DFT results

RuWCN (space group Pmm2)
functional: DFT (PBE)
total magnetic moment per atom: 0.09 Bohr magnetons per atom

L21 MnNi2Sn
functional: DFT (PBEsol)
total magnetic moment per atom: 0.98 Bohr magnetons per atom
expt.: saturation moment per atom 1.05 μB (L21, spontaneous magnetisation at 4.2 or 5 K)

LaTiAl2O6 (space group I-42m)
functional: r2SCAN meta-GGA
total magnetic moment per atom: 0.10 Bohr magnetons per atom

CdMn2ZnSe4 (space group Pm), +3% biaxial strain parallel to (100), zero out-of-plane strain
functional: DFT (PBE)
total magnetic moment per atom: 0.00 Bohr magnetons per atom

Co2Pt2GaGe (space group P-6m2), at the lattice parameters of Co2Pt2SiGe
functional: DFT (PBEsol)
total magnetic moment per atom: 0.27 Bohr magnetons per atom

LaFeO3 (space group Pm-3m), at 3 GPa
functional: rSCAN
total magnetic moment per atom: 0.72 Bohr magnetons per atom
expt.: LaFeO3 (orthorhombic perovskite, Pnma) at ambient pressure: saturation moment per atom 0.0088 μB (single crystal, in a saturating field, weak ferromagnetic moment of canted antiferromagnet)

Ba2Mn2OSe2F2 (space group I4/mmm), ferromagnetic configuration
functional: r2SCAN meta-GGA
total magnetic moment per atom: 1.11 Bohr magnetons per atom

LiV2OF7 (space group Cm)
functional: PBE+U
total magnetic moment per atom: 0.18 Bohr magnetons per atom